Computed values

Within r2SCAN+rVV10, a surface N atom (bonded to 2 H and Si, and to Hf of the adsorbate; donating 2 H bonds to N; 0.8 Å below the adsorbate-free surface's top heavy atom) beside intact adsorbed Hf(NMe2)4 on NH2/NH-terminated a-Si3N4 (4.3 NH2 nm⁻², 4.3 NH nm⁻²) (adsorbate coverage of 0.86 per nm²) (remark: one small patch, and a learned potential made the glass; the surface is metastable, as it has a lower form; a bond of the surface opens) is found to have a shortest N–H bond of 1.02 angstrom, a max. N-H bond distance of 1.05 angstrom, a bonded N–Si distance of 1.76 angstrom, a surface–adsorbate N–Hf bond length of 2.33 angstrom and a closest H···N contact among donated hydrogen bonds of 1.76 angstrom. Within r2SCAN+rVV10, a surface N atom (bonded to 2 H, and to Si of the adsorbate; donating an H bond to N; 3.0 Å above the adsorbate-free surface's top heavy atom) beside reacted SiCl4 (split into Cl3H2NSi (with NH2 from the slab, with no bond to the surface) and Cl (on Al)) on AlN(0001) with 75% NH2 and 25% NH3 on the top-layer Al sites (adsorbate coverage of 1.00 per nm²) (remark: the slab has an unscreened polarization field; other products may be lower) is found to have a shortest N–H bond of 1.01 angstrom, a max. N-H bond distance of 1.02 angstrom, a surface–adsorbate N–Si bond length of 1.67 angstrom and a r(H···N) as hydrogen-bond donor of 2.16 angstrom.